DFT results

We ran PBEsol ΔSCF on HSE06 geometries on an Al atom (bonded to 3 O at 1.70 to 1.78 Å and 1 F at 1.76 Å; bonded to the added F; 2.0 Å into the amorphous Al2O3 from the interface) at an O vacancy with added H and F (charge +2; 0.1 Å into the amorphous Al2O3 from the interface) in a stack of all-amorphous Al2O3-on-InGaZnO4 stack (remark: atoms' shifts narrowly missed their lab check; one small model of the interface; includes a wider rearrangement of the stack; the frozen core made Al's shifts 12% off in test molecules) and found that its core-level Al 2p binding-energy shift (relative to the same atom without the defect) is 0.72 eV, its initial-state part of the Al 2p shift (relative to the same atom without the defect) is 0.62 eV and its final-state (screening) part of the Al 2p shift (relative to the same atom without the defect) is 0.10 eV.
When a S_N-Ga_Al pair in AlN (charge +1, atom: Al with 3 N at 1.85 Å and 1 S at 2.26 Å, 2.3 Å from the defect) is calculated with HSE06 ΔSCF on r2SCAN geometries (remark: such values missed their lab check, which had only other elements), the core-level Al 2p binding-energy shift (relative to the perfect crystal) is 0.71 eV.
We ran r2SCAN ΔSCF on HSE06 geometries on an Al atom (bonded to 3 N at 1.87 to 1.88 Å and 1 Se at 2.38 Å; bonded to the added Se; 1.0 Å into the Al0.25Ga0.75N from the interface at the metal face (0001) of Al0.25Ga0.75N) at an N dangling bond (backed by two Si and one Al) with Se in place of the N (charge 0; 1.4 Å into the amorphous Si3N4 from the interface at the metal face (0001) of Al0.25Ga0.75N) in a stack of Si3N4/Al0.25Ga0.75N (polar faces) (remark: atoms' shifts narrowly missed their lab check; one small model of the interface; the frozen core made Al's shifts 12% off in test molecules) and found that its core-level Al 2p binding-energy shift (relative to the same atom without the defect) is -0.40 eV.
When an Al atom (bonded to 3 O at 1.68 to 1.92 Å and 1 F at 1.77 Å; bonded to the added F; 2.5 Å into the amorphous Al2O3 from the interface) at an O dangling bond (backed by two Al) with F in place of the O (charge 0; 2.0 Å into the amorphous Al2O3 from the interface) in a stack of amorphous Al2O3 on monolayer MoS2 is calculated with r2SCAN ΔSCF on HSE06+D3(BJ) geometries (remark: atoms' shifts narrowly missed their lab check; one small model of the interface; the frozen core made Al's shifts 12% off in test molecules), the core-level Al 2p binding-energy shift (relative to the mean line inside the amorphous Al2O3 without the defect) is 0.36 eV.
When an Al atom (bonded to 4 O at 1.72 to 1.85 Å; 2.2 Å from the defect's centre; 2.2 Å into the amorphous Al2O3 from the interface) at an O vacancy (charge +2; 2.1 Å into the amorphous Al2O3 from the interface) in a stack of all-amorphous Al2O3-on-In3GaZn2O8 stack is calculated with r2SCAN ΔSCF on HSE06 geometries (remark: atoms' shifts narrowly missed their lab check; one small model of the interface; includes a wider rearrangement of the stack; atoms move off their sites; the frozen core made Al's shifts 12% off in test molecules), the core-level Al 2p binding-energy shift (relative to the mean line inside the amorphous Al2O3 without the defect) is 0.77 eV.